Calculated properties

[HISS] rutile titanium(IV) oxide in P42/mnm, Os atom occupying a Ti lattice site (Os_{Ti}), spin state with total moment 1 μB for defect charge +3 and 2 μB for defect charge +2 (remark: depends on the cell's size; such values missed their lab check): reorganisation energy λ for q = +3, starting at the q = +2 equilibrium geometry = 0.88 eV, Huang–Rhys factor for lattice relaxation after the charge-state change +2 → +3, evaluated in charge state +3 = 17, effective phonon energy ħΩ in charge state +3, along the +3/+2 configuration coordinate = 45 meV, reorganisation energy λ for q = +2, starting at the q = +3 equilibrium geometry = 0.85 eV, Huang–Rhys factor for lattice relaxation after the charge-state change +3 → +2, evaluated in charge state +2 = 16, effective phonon energy ħΩ in charge state +2, along the +3/+2 configuration coordinate = 45 meV
[DFT-HSE06] sapphire (aluminum(III) oxide), Zn–H defect pair (Zn_{Al}–H_{i}), spin state with total moment 2 μB for defect charge +2 and 1 μB for defect charge +1 (remark: it has rearranged away from the named sites; from an extrapolated curve; such values missed their lab check): reorganisation energy λ for q = +2, starting at the q = +1 equilibrium geometry = 1.33 eV
[DFT-r2SCAN] diamond (carbon), Be–vacancy defect pair (Be_{C}–V_{C}), spin state with total moment 0 μB for defect charge 0 and 1 μB for defect charge -1 (remark: such values missed their lab check): reorganisation energy λ for q = 0, starting at the q = -1 equilibrium geometry = 0.16 eV, Huang–Rhys factor for lattice relaxation after the charge-state change -1 → 0, evaluated in charge state 0 = 4.2, effective phonon energy ħΩ in charge state 0, along the 0/-1 configuration coordinate = 39 meV, reorganisation energy λ for q = -1, starting at the q = 0 equilibrium geometry = 0.07 eV, Huang–Rhys factor for lattice relaxation after the charge-state change 0 → -1, evaluated in charge state -1 = 1.5, effective phonon energy ħΩ in charge state -1, along the 0/-1 configuration coordinate = 45 meV
[DFT-HSE06] ZrSiO4 in I41/amd, Al on Si's site, net spin 2 μB at charge +1 and 1 μB at charge 0 (remark: the same atoms are lower as another defect; from an extrapolated curve; such values missed their lab check): reorganisation energy λ for q = +1, starting at the q = 0 equilibrium geometry = 0.96 eV, Huang–Rhys factor for lattice relaxation after the charge-state change 0 → +1, evaluated in charge state +1 = 22
[DFT-r2SCAN] monoclinic zirconium(IV) oxide in P21/c, Sc atom occupying a Zr lattice site (Sc_{Zr}), spin state with total moment 1 μB for defect charge 0 and 0 μB for defect charge -1 (remark: the same atoms are lower as another defect; depends on the cell's size; from an extrapolated curve; such values missed their lab check): reorganisation energy λ for q = 0, starting at the q = -1 equilibrium geometry = 0.30 eV, Huang–Rhys factor for lattice relaxation after the charge-state change -1 → 0, evaluated in charge state 0 = 4.2
[DFT-r2SCAN] ordered Hf0.5Zr0.5O2 in Pc, La atom occupying a Hf lattice site (La_{Hf}), spin state with total moment 3 μB for defect charge +2 and 2 μB for defect charge +1 (remark: the same atoms are lower as another defect; the spin is unsure; one charge would lose its carrier to a band; from an extrapolated curve; such values missed their lab check): reorganisation energy λ for q = +2, starting at the q = +1 equilibrium geometry = 0.61 eV, Huang–Rhys factor for lattice relaxation after the charge-state change +1 → +2, evaluated in charge state +2 = 18
[DFT-r2SCAN] MgO in Fm-3m, Cd on Mg's site, net spin 1 μB at charge +1 and 0 μB at charge 0 (remark: one charge would lose its carrier to a band; from an extrapolated curve; such values missed their lab check): reorganisation energy λ for q = +1, starting at the q = 0 equilibrium geometry = 0.64 eV, Huang–Rhys factor for lattice relaxation after the charge-state change 0 → +1, evaluated in charge state +1 = 8.8
[DFT-r2SCAN] wurtzite GaN in P63mc, Mn on Ga's site next to a vacancy of N, net spin 4 μB at charge +3 and 3 μB at charge +2 (remark: the spin is unsure; one charge would lose its carrier to a band; from an extrapolated curve; such values missed their lab check): reorganisation energy λ for q = +3, starting at the q = +2 equilibrium geometry = 0.67 eV, Huang–Rhys factor for lattice relaxation after the charge-state change +2 → +3, evaluated in charge state +3 = 31
[DFT-r2SCAN] wurtzite aluminium nitride in P63mc, Cr atom occupying an Al lattice site (Cr_{Al}), spin state with total moment 3 μB for defect charge 0 and 4 μB for defect charge -1 (remark: such values missed their lab check): reorganisation energy λ for q = 0, starting at the q = -1 equilibrium geometry = 0.74 eV, Huang–Rhys factor for lattice relaxation after the charge-state change -1 → 0, evaluated in charge state 0 = 9.6, effective phonon energy ħΩ in charge state 0, along the 0/-1 configuration coordinate = 70 meV, reorganisation energy λ for q = -1, starting at the q = 0 equilibrium geometry = 0.74 eV, Huang–Rhys factor for lattice relaxation after the charge-state change 0 → -1, evaluated in charge state -1 = 9.9, effective phonon energy ħΩ in charge state -1, along the 0/-1 configuration coordinate = 66 meV
[DFT-HSE06] cubic ceric oxide, Sc atom occupying a Ce lattice site (Sc_{Ce}), spin state with total moment 3 μB for defect charge +2 and 2 μB for defect charge +1 (remark: the same atoms are lower as another defect; from an extrapolated curve; such values missed their lab check): reorganisation energy λ for q = +2, starting at the q = +1 equilibrium geometry = 0.96 eV, Huang–Rhys factor for lattice relaxation after the charge-state change +1 → +2, evaluated in charge state +2 = 28
[DFT-HSE06] zinc-blende Si0.5Ge0.5 in F-43m, Ag atom occupying a Si lattice site (Ag_{Si}), ordered alloy, total magnetic moment 2 μB for q = +1 and 1 μB for q = 0 (remark: the spin is unsure; such values missed their lab check): reorganisation energy λ for q = +1, starting at the q = 0 equilibrium geometry = 0.05 eV, Huang–Rhys factor for lattice relaxation after the charge-state change 0 → +1, evaluated in charge state +1 = 3.7, effective phonon energy ħΩ in charge state +1, along the +1/0 configuration coordinate = 14 meV, reorganisation energy λ for q = 0, starting at the q = +1 equilibrium geometry = 0.05 eV, Huang–Rhys factor for lattice relaxation after the charge-state change +1 → 0, evaluated in charge state 0 = 3.8, effective phonon energy ħΩ in charge state 0, along the +1/0 configuration coordinate = 13 meV
[DFT-HSE06] α-quartz SiO2 in P3221, Ge on Si's site next to interstitial Na, net spin 0 μB at charge +1 and 1 μB at charge 0, in a metastable form at charge +1 (remark: one charge is never the lowest (negative U); such values missed their lab check): reorganisation energy λ for q = +1, starting at the q = 0 equilibrium geometry = 2.88 eV
[HISS] cubic yttrium sesquioxide in Ia-3, Hf atom occupying an Y lattice site (Hf_{Y}), Y site type: 6 × O at mean 2.28 Å, spin polarization 1 μB at q = 0 and 0 μB at q = -1, metastable minimum used for q = 0 (remark: a lower electronic state was found; such values missed their lab check): reorganisation energy λ for q = 0, starting at the q = -1 equilibrium geometry = 1.33 eV, Huang–Rhys factor for lattice relaxation after the charge-state change -1 → 0, evaluated in charge state 0 = 45, effective phonon energy ħΩ in charge state 0, along the 0/-1 configuration coordinate = 25 meV, reorganisation energy λ for q = -1, starting at the q = 0 equilibrium geometry = 1.01 eV, Huang–Rhys factor for lattice relaxation after the charge-state change 0 → -1, evaluated in charge state -1 = 41, effective phonon energy ħΩ in charge state -1, along the 0/-1 configuration coordinate = 20 meV
[DFT-r2SCAN] cubic boron nitride, vanadium atom occupying a B lattice site, spin state with total moment 0 μB for defect charge +2 and 1 μB for defect charge +1 (remark: such values missed their lab check): reorganisation energy λ for q = +2, starting at the q = +1 equilibrium geometry = 0.48 eV, Huang–Rhys factor for lattice relaxation after the charge-state change +1 → +2, evaluated in charge state +2 = 4.2, effective phonon energy ħΩ in charge state +2, along the +2/+1 configuration coordinate = 101 meV, reorganisation energy λ for q = +1, starting at the q = +2 equilibrium geometry = 0.52 eV, Huang–Rhys factor for lattice relaxation after the charge-state change +2 → +1, evaluated in charge state +1 = 4.4, effective phonon energy ħΩ in charge state +1, along the +2/+1 configuration coordinate = 107 meV
[DD-r2SCAN] 3C-SiC in F-43m, Si on C's site, net spin 1 μB at charge +1 and 0 μB at charge 0 (remark: such values missed their lab check): reorganisation energy λ for q = +1, starting at the q = 0 equilibrium geometry = 0.30 eV, Huang–Rhys factor for lattice relaxation after the charge-state change 0 → +1, evaluated in charge state +1 = 4.2, effective phonon energy ħΩ in charge state +1, along the +1/0 configuration coordinate = 64 meV, reorganisation energy λ for q = 0, starting at the q = +1 equilibrium geometry = 0.38 eV, Huang–Rhys factor for lattice relaxation after the charge-state change +1 → 0, evaluated in charge state 0 = 4.8, effective phonon energy ħΩ in charge state 0, along the +1/0 configuration coordinate = 73 meV
[DFT-r2SCAN] rhombohedral LaAlO3 in R-3c, Sb on Al's site, net spin 1 μB at charge +1 and 0 μB at charge 0 (remark: one charge is never the lowest (negative U); from an extrapolated curve; such values missed their lab check): reorganisation energy λ for q = 0, starting at the q = +1 equilibrium geometry = 1.82 eV, Huang–Rhys factor for lattice relaxation after the charge-state change +1 → 0, evaluated in charge state 0 = 46
[DFT-r2SCAN] baddeleyite-type hafnium(IV) oxide, C–Si defect pair (C_{O}–Si_{Hf}), 4-fold Hf-coordinated O site, mean distance 2.20 Å, total magnetic moment 1 μB for q = +1 and 0 μB for q = 0 (remark: it has rearranged away from the named sites; one charge is never the lowest (negative U); such values missed their lab check): reorganisation energy λ for q = +1, starting at the q = 0 equilibrium geometry = 1.17 eV, Huang–Rhys factor for lattice relaxation after the charge-state change 0 → +1, evaluated in charge state +1 = 31, effective phonon energy ħΩ in charge state +1, along the +1/0 configuration coordinate = 33 meV, reorganisation energy λ for q = 0, starting at the q = +1 equilibrium geometry = 1.10 eV, Huang–Rhys factor for lattice relaxation after the charge-state change +1 → 0, evaluated in charge state 0 = 30, effective phonon energy ħΩ in charge state 0, along the +1/0 configuration coordinate = 30 meV
[HISS] zincite (zinc monoxide), F–vacancy defect pair (F_{O}–V_{Zn}), spin state with total moment 2 μB for defect charge +1 and 1 μB for defect charge 0 (remark: such values missed their lab check): reorganisation energy λ for q = +1, starting at the q = 0 equilibrium geometry = 0.93 eV, Huang–Rhys factor for lattice relaxation after the charge-state change 0 → +1, evaluated in charge state +1 = 30, effective phonon energy ħΩ in charge state +1, along the +1/0 configuration coordinate = 27 meV, reorganisation energy λ for q = 0, starting at the q = +1 equilibrium geometry = 1.09 eV, Huang–Rhys factor for lattice relaxation after the charge-state change +1 → 0, evaluated in charge state 0 = 30, effective phonon energy ħΩ in charge state 0, along the +1/0 configuration coordinate = 32 meV
[DFT-r2SCAN] 3C-gallium monophosphide, As atom occupying a Ga lattice site (As_{Ga}), spin state with total moment 0 μB for defect charge +2 and 1 μB for defect charge +1 (remark: the same atoms are lower as another defect; such values missed their lab check): reorganisation energy λ for q = +2, starting at the q = +1 equilibrium geometry = 0.21 eV, Huang–Rhys factor for lattice relaxation after the charge-state change +1 → +2, evaluated in charge state +2 = 7.0, effective phonon energy ħΩ in charge state +2, along the +2/+1 configuration coordinate = 29 meV, reorganisation energy λ for q = +1, starting at the q = +2 equilibrium geometry = 0.23 eV, Huang–Rhys factor for lattice relaxation after the charge-state change +2 → +1, evaluated in charge state +1 = 7.5, effective phonon energy ħΩ in charge state +1, along the +2/+1 configuration coordinate = 29 meV
[HISS] diamond cubic Si in Fd-3m, Zn on Si's site next to interstitial Cr, net spin 3 μB at charge +1 and 4 μB at charge 0 (remark: such values missed their lab check): reorganisation energy λ for q = +1, starting at the q = 0 equilibrium geometry = 0.12 eV, Huang–Rhys factor for lattice relaxation after the charge-state change 0 → +1, evaluated in charge state +1 = 5.4, effective phonon energy ħΩ in charge state +1, along the +1/0 configuration coordinate = 22 meV, reorganisation energy λ for q = 0, starting at the q = +1 equilibrium geometry = 0.12 eV, Huang–Rhys factor for lattice relaxation after the charge-state change +1 → 0, evaluated in charge state 0 = 5.2, effective phonon energy ħΩ in charge state 0, along the +1/0 configuration coordinate = 23 meV
[DD-r2SCAN] β-Si3N4 in P63/m, B on Si's site next to Si on N's site, on the N site with 3 Si neighbours at a mean 1.73 Å, net spin 0 μB at charge 0 and 1 μB at charge -1 (remark: the same atoms are lower as another defect; one charge is never the lowest (negative U); such values missed their lab check): reorganisation energy λ for q = 0, starting at the q = -1 equilibrium geometry = 1.12 eV, Huang–Rhys factor for lattice relaxation after the charge-state change -1 → 0, evaluated in charge state 0 = 21, effective phonon energy ħΩ in charge state 0, along the 0/-1 configuration coordinate = 48 meV, reorganisation energy λ for q = -1, starting at the q = 0 equilibrium geometry = 1.60 eV, Huang–Rhys factor for lattice relaxation after the charge-state change 0 → -1, evaluated in charge state -1 = 40, effective phonon energy ħΩ in charge state -1, along the 0/-1 configuration coordinate = 36 meV
[DFT-HSE06] zircon-type hafnium(IV) silicate, Sb atom occupying a Hf lattice site (Sb_{Hf}), spin state with total moment 0 μB for defect charge -3 and 1 μB for defect charge -4 (remark: one charge is never the lowest (negative U); such values missed their lab check): reorganisation energy λ for q = -3, starting at the q = -4 equilibrium geometry = 1.47 eV, Huang–Rhys factor for lattice relaxation after the charge-state change -4 → -3, evaluated in charge state -3 = 47, effective phonon energy ħΩ in charge state -3, along the -3/-4 configuration coordinate = 27 meV, reorganisation energy λ for q = -4, starting at the q = -3 equilibrium geometry = 1.23 eV, Huang–Rhys factor for lattice relaxation after the charge-state change -3 → -4, evaluated in charge state -4 = 40, effective phonon energy ħΩ in charge state -4, along the -3/-4 configuration coordinate = 25 meV
[DD-RSH-CAM] diamond-cubic germanium, substitutional Cl (Cl_{Ge}) (remark: an unsure finite-size correction; a charge may not be stable; not converged with the cell's size; unreliable, as a larger cell changes the relaxation energy greatly; this method missed its lab check on levels): lattice relaxation energy for electron capture by the 0 charge state = 0.91 eV, mean phonon energy of the q → q − 1 electron-capture transition with q = 0 = 7 meV
[DD-r2SCAN] zinc-blende GaAs in F-43m, interstitial W, net spin 3 μB at charge +3 and 2 μB at charge +2 (remark: such values missed their lab check): reorganisation energy λ for q = +3, starting at the q = +2 equilibrium geometry = 0.15 eV, Huang–Rhys factor for lattice relaxation after the charge-state change +2 → +3, evaluated in charge state +3 = 10, effective phonon energy ħΩ in charge state +3, along the +3/+2 configuration coordinate = 14 meV, reorganisation energy λ for q = +2, starting at the q = +3 equilibrium geometry = 0.16 eV, Huang–Rhys factor for lattice relaxation after the charge-state change +3 → +2, evaluated in charge state +2 = 9.6, effective phonon energy ħΩ in charge state +2, along the +3/+2 configuration coordinate = 16 meV